| formula | symmetry | case | theory | remark | result |
|---|---|---|---|---|---|
| amorphous SiO2 surface with 4.1 OH groups per nm² | - | band of the bend of OH bonded to Si (the higher in wavenumber of 2 such; one mode per cell) at the reacting site before the step O-H* + O-Ru(EtCp)* → (O)2Ru* + EtCpH (earlier: Ru(EtCp)(dmpd) binds at O-H and loses dmpd as Hdmpd; dmpd = 2,4-dimethylpentadienyl), 1.5 nm² surface cell | rev-vdW-DF2 | not checked against measurements; one small patch, and a learned potential made the glass | per-cell infrared absorption intensity for light polarized normal to the surface 9.1 km/mol |
| tetragonal Hf0.5Zr0.5O2:Ti (P42/nmc, Ti at 12.5% of cations) | - | coherent with the (111) plane of the polar phase at +2% biaxial strain, in its own most stable orientation, one SQS supercell (Hf14Zr14Ti4O64) | HSE06 on r2SCAN+rVV10 geometries | the same calculation in r2SCAN+rVV10 missed its lab check; the tetragonal cell is distorted, and is tetragonal only on average | energy relative to the polar o-phase (Pca2_1) film 4.9 meV per formula unit |
| SiH2Cl2* → SiH2Cl* + Cl* on CsCl-type RuSi(110), Ru/Si termination, 2.1 C(CH2)3 per nm² precoverage | - | 0.97 nm² cell, tmm: trimethylenemethane | optB88-vdW//rev-vdW-DF2 | the same calculation in rev-vdW-DF2 missed its lab check on clean surfaces' barriers; the surface itself rearranges; the layer rearranges into a higher form than its reference, and a lower one may exist; an adsorbed state may be short-lived; it may split as it lands; the barrier may be far too high, as the path may not begin at the reactant's lowest pose | Ea from the adsorbed reactant 0.50 eV |
| diffusion of the pair of substitutional As and a vacancy on Si sites in bulk tetragonal WSi2 | - | - | RPBE | the same calculation in r2SCAN missed its lab check | migration energy 0.91 eV |
| Al2Sc | Fd-3m | free-standing 1.07 nm thick (100) film, 11 atomic layers, both faces Al-terminated | r²SCAN | - | density of states at the Fermi level 0.671 states/(eV atom) |
| CdS | P63mc, hexagonal | wurtzite, (10-10)[-12-10] shear, all other stress components relaxed | r²SCAN | - | relative volume change at 1.4% shear strain 0.0 %; relative volume change at 3.5% shear strain -0.1 %; relative volume change at 7% shear strain -0.3 %; relative volume change at 10.5% shear strain -0.6 %; relative volume change at 14% shear strain -1.2 %; relative volume change at 17.5% shear strain -1.9 % |
| As2Se3 glass | - | reaction Se-Se + H2O → Se-OH + H-Se of one molecule with one Se-Se bond, at one 2.37 Å bond picked as typical, with the attacked Se bonded to 1 Se and 1 As, and the leaving Se to 1 Se and 1 As at an angle of 101° to the bond, with the molecule beside it, before it reacts | r2SCAN+rVV10 | a learned potential made the glass | q_Bader(attacked Se) -0.16 e; leaving Se Bader charge -0.19 e; Bader effective charge of the O atom originating from the molecule -1.24 e; partial charge (Bader) on the transferred H 0.60 e |
| clean β-Ga2O3 (010) surface | - | ordered monolayer of the alcohol C8H18O (R-OH → RO* + H*, R = octyl, H* on a surface anion), Γ = 1.46 molecules nm⁻², 1/cell | r2SCAN+rVV10 on rev-vdW-DF2 geometries | not checked against measurements; the uncoated surface has a lower, rebuilt form; includes a rearrangement of the surface | monolayer formation energy per molecule from the uncoated substrate and the vapor (negative values favorable) -3.27 eV |
| HfO2, tetragonal, S.G. P42/nmc, cation sites 6.25% La and 6.25% Ta | - | coherent with the (001) plane of the polar phase at -2% biaxial strain, in its own most stable orientation, one SQS supercell (Hf28La2Ta2O64) | HSE06 on r2SCAN+rVV10 geometries | not checked against measurements; the tetragonal cell is distorted, and is tetragonal only on average | HOMO energy relative to the polar Pca2_1 film, anion-aligned -0.20 eV; anion-aligned conduction band edge, with the polar Pca21 film's conduction band edge as zero 0.05 eV |
| dissociation of adsorbed SiH3N(CH3)2 into adsorbed SiH2N(CH3)2 and H on PF3-precovered Ni/Si-terminated NiSi(111) (2.6 PF3/nm²) | - | supercell area of 1.16 nm² | harmonic transition-state theory on RPBE//rev-vdW-DF2 | the saddle has no imaginary mode on a rigid slab; the layer rearranges into a higher form than its reference, and a lower one may exist; may be too fast, as any rise to the separated fragments isn't counted | log10(sr) at 300 °C, with sr the reactive sticking coefficient without blocking by the layer -15.7 |
| initial complex formed between IrH(CO)4 and SiCl2 in the gas phase en route to the insertion product Ir(SiHCl2)(CO)4 | - | multiplicity = 1 | PW6B95-D3(BJ)//ωB97X-D3(BJ) | not checked against measurements | ΔH(298 K) relative to separated reactants -20.7 kJ/mol |
| diamond cubic Si | Fd-3m, cubic | Zn(Si)-C(i), μ_tot(q = +1) = 1 μB, μ_tot(q = 0) = 0 μB | HISS | it has rearranged away from the named sites; the same atoms are lower as another defect; such values missed their lab check | structural relaxation energy of the q = +1 state from the atomic positions of the q = 0 state 0.29 eV; Huang–Rhys factor S for relaxation in charge state +1 from the geometry of charge state 0 24; effective phonon energy at charge +1, +1/0 configuration coordinate 12 meV; structural relaxation energy of the q = 0 state from the atomic positions of the q = +1 state 0.32 eV; Huang–Rhys factor S for relaxation in charge state 0 from the geometry of charge state +1 27; effective phonon energy at charge 0, +1/0 configuration coordinate 12 meV |
| an O vacancy near the interface of amorphous La2O3 on amorphous HfO2 | - | 4.9 Å into the amorphous La2O3 from interface 1, at a site bonded to 4 La | HSE06 | one site in one model; this method missed its lab check | isotropic La-139 hyperfine coupling constant of the atom with the largest spin density, charge state +1 371.0 MHz |
| initially bare TiN(100), after adding 8.4 Cl per nm² | - | one impact of a neutral 25 eV Ar atom, incident along the surface normal, on a trajectory passing 1.36 Å from the Cl atom 2.2 Å above the top and 1.01 Å from the N atom 0.3 Å below the top, substrate at 0 K, at the moment of maximum force on the projectile | RPBE on r2SCAN geometries | not checked against measurements; one trajectory, not a mean | system potential energy measured from that of the unperturbed target and the free projectile 13.71 eV |
| In-Zn-O in the amorphous phase (In:Zn at. ratio 1:5) | - | Zn atom (bonded to 4 O; 3.60 Å from the defect) at interstitial H (charge -1; as H on metal; nearest metals Zn at 1.7 Å, Zn at 1.7 Å, Zn at 1.9 Å, Zn at 3.1 Å and Zn at 3.2 Å) | r²SCAN | not checked against measurements; a learned potential made the glass; usually not the lowest form at this charge; without the cell's charged background, about 0.2 eV higher per unit of positive charge; with the core hole its sign may differ | Zn 1s BE shift (initial state only) vs. mean Zn BE of the defect-free film -0.06 eV; initial-state Zn 1s core-level binding energy shift relative to the same atom in the defect-free structure -0.15 eV |
| bare rutile SnO2(110) | - | band of the Sn-Cl stretch of Cl bonded to Sn (one mode per cell) at the reacting site after the step MoO2Cl2 → MoO2Cl* + Cl*, 1.3 nm² cell | r2SCAN+rVV10 | the product may have lower forms | bond length averaged over the stretching bonds 2.354 Å; axial component of the bond's Cartesian interatomic force constant 10.4 eV/Å² |
| Al(C2H5)3I* + Cu* → Al(C2H5)2I* + Cu(C2H5)* on θ-CuAl2(101) with mixed Al/Cu termination | - | - | RPBE//rev-vdW-DF2 | a lower path, on which other bonds change too, may exist; only an estimate, as no saddle converged | ΔE‡ from the separately adsorbed reactants 0.66 eV |
| [FeCl3(OH)(H2O)]⁻ anion in water | - | trigonal bipyramidal, sextet | B3LYP-D4/C-PCM with no outer waters | - | length of the shortest Fe–Cl bond 2.293 Å; maximum Fe–Cl bond length 2.317 Å; Fe–OH distance 1.867 Å; length of the Fe–O(aqua) bond 2.377 Å |
| As dangling bond (backed by two Ga and one As) with added OH near the interface of Al2O3 on As-terminated GaAs(001) | - | interface 2: GaAs(001)/Al2O3, lower GaAs face, As termination, 1.2 Å into GaAs | r²SCAN | one site in one model; the site was built around H, so may be tight; a lower structure may be missing; the passivant also bonds to other atoms; a nearby site is lower; a lower state of another sort isn't counted; not checked against measurements | free-radical OH binding energy (positive for binding), total charge -1 unchanged 2.34 eV |
| a single Mg adatom at a close-packed step of Cu(100) | - | - | transition-state theory on r2SCAN+rVV10 | this method missed its lab check on barriers | step-down hop rate per path at 25 °C 3300 s⁻¹; step-down hop rate per path at 100 °C 240000 s⁻¹; step-down hop rate per path at 250 °C 3e+07 s⁻¹; step-down hop rate per path at 400 °C 4.5e+08 s⁻¹ |
| In-Ga-O in the amorphous phase (In:Ga at. ratio 1:5) | - | O atom (bonded to 3 Ga; 2.59 Å from the defect) at interstitial H (charge -1; as H on metal; nearest metals Ga at 1.9 Å, In at 1.9 Å, Ga at 3.0 Å, Ga at 3.2 Å and Ga at 3.5 Å) | r²SCAN | such values missed their lab check; a learned potential made the glass; usually not the lowest form at this charge | ¹⁷O quadrupolar coupling constant C_Q 5.61 MHz; asymmetry ηQ of the quadrupole coupling tensor 0.12 |
| Al6Re | Cmcm, orthorhombic | Cl substituting for Re in an off-center position | r²SCAN | not checked against measurements; a lower pair with a displaced host atom isn't counted; may depend on the cell's size | relative formation energy of Cl (most stable site = 0) under extreme Al-rich conditions, at which a native defect forms at no energy cost 0.00 eV; relative formation energy of Cl (most stable site = 0) under extreme Re-rich conditions, at which a native defect forms at no energy cost 2.02 eV; defect formation energy relative to the lowest-energy Cl site, with chemical potentials halfway between their extremes 0.68 eV |
| loss of one H atom from adsorbed CH3CH2C(O)CHCCCH to the Ir(100) surface, leaving CH2CH2C(O)CHCCCH* and H* | - | - | RPBE//rev-vdW-DF2 | - | Ea from the adsorbed reactant 0.66 eV |
| first TS of Si-Ge cleavage (SiGe cluster model SiH2(GeH3)-GeH3, etching species F⁻, aqueous) | - | 2 further explicit waters, etchant at 1 mol/L, associative path; at this point: Si-F forms | B3LYP-D4/C-PCM | - | Si-Ge bond distance (bond to the leaving group) 2.383 Å; unsigned wavenumber of the imaginary mode 90 cm⁻¹; length of the forming Si–F bond 2.375 Å; ∠(incoming group···central atom–leaving group) 78 deg |
| MoN | Pnma, orthorhombic | point defect Li(Mo) | RPBE on r2SCAN geometries | not checked against measurements; the perfect host can distort, which makes this less sure | solution energy of Li relative to bulk Li and bulk Mo -0.98 eV |
| Al(CH3)3* → Al(CH3)2* + CH3* on the (110) face of NiAl, Al/Ni-terminated, with 1.2 iPr-amd nm⁻² preadsorbed | - | 1.64 nm² cell, iPr-amd: N,N'-diisopropylacetamidinate | r2SCAN+rVV10//rev-vdW-DF2 | this method puts whole depositions too far uphill | ΔrE for separately adsorbed species -0.37 eV |
| Cu substituting for Si at the (114)[1-10] symmetric tilt grain boundary in C11b MoSi2 | - | one solute atom per 0.81 nm² | GGA-PBEsol | not checked against measurements; the fracture surfaces are metastable | Δ(2γ_int) per solute atom in the Rice-Wang model, solute at its most stable site on either fracture surface (negative = embrittling) 0.63 eV |
| CaF2 | Fm-3m, cubic | cleavage fracture on (100) planes, fluorite-type structure, symmetric cut through a split atomic plane, F-terminated on both sides | r²SCAN | this cut was chosen for its relaxed work, and a flat one may break fewer bonds | unrelaxed separation energy at an opening displacement of 0.15 Å 0.076 J/m²; unrelaxed separation energy at an opening displacement of 0.3 Å 0.268 J/m²; unrelaxed separation energy at an opening displacement of 0.45 Å 0.523 J/m²; unrelaxed separation energy at an opening displacement of 0.6 Å 0.805 J/m²; unrelaxed separation energy at an opening displacement of 0.8 Å 1.175 J/m²; unrelaxed separation energy at an opening displacement of 1.05 Å 1.581 J/m² |
| the gas-phase protolysis WHCl5 + H2 → WH2Cl4 + HCl | - | - | ωB97M-V//ωB97X-D3(BJ) | this method missed its lab check on transition metals' reaction enthalpies | enthalpy of reaction at 298 K 13.8 kJ/mol; ΔrG(100 °C, 1 bar) 4.6 kJ/mol; ΔrG(200 °C, 1 bar) 2.3 kJ/mol; ΔrG(300 °C, 1 bar) 0.3 kJ/mol; ΔrG(400 °C, 1 bar) -1.5 kJ/mol |
| bare 4H-SiC(11-20) | - | N atom (bonded to 2 C and Si, and to Si of the surface) of intact adsorbed SiMe3(NMe2), coverage 0.93 per nm² | PBEsol ΔSCF on r2SCAN+rVV10 geometries | not checked against measurements; at best metastable, as a reacted form is lower | ΔBE(N 1s) vs. N bonded to 2 C and 1 Si in Me3SiNMe2(g) 1.65 eV |
| monoclinic ZrO2 | P21/c, monoclinic | Sc(Zr)-Ta(Zr), q = -1, S = 1/2, approximately C1 symmetry | r2SCAN on HSE06 geometries | - | integrated spin density summed over all O sites 0.24 electrons; integrated spin density summed over all Sc sites 0.00 electrons; integrated spin density summed over all Ta sites 0.59 electrons; integrated spin density summed over all Zr sites 0.17 electrons |
| gaseous Ga(OH) | - | name: hydroxogallium | binary-encounter-Bethe (BEB) theory on Hartree-Fock orbitals with an ωB97M-V threshold | this method missed its lab check | maximum total electron ionization cross section σ_max 4.91 Å² |